First-principles data

r2SCAN+rVV10 run on La₂Te (Cmcm) finished: VLT (10 nm film) = 45 %, hyperbolic bandwidth = 0.00 eV, mean imaginary dielectric constant ε₂ due to interband transitions at wavelengths of 800 to 2500 nm = 32
r2SCAN run on SrCu₅Ga₂ (Immm) finished: volume-specific absorption cross-section σ_abs/V of a small sphere in H₂O (400–700 nm) = 27 μm²/μm³, volume-specific absorption cross-section σ_abs/V of a small sphere in H₂O (700–1350 nm) = 2.7 μm²/μm³